{"formula": "Zn substituting for Si at the (131) twin boundary in C54 TiSi2", "case": "1.37 solute atoms per nm², with a the shortest axis and c the longest", "xc": "RPBE", "remark": "not checked against measurements", "segregation energy from the same sort of site in bulk TiSi2 (negative if bound) (most stable site) [eV]": -0.46}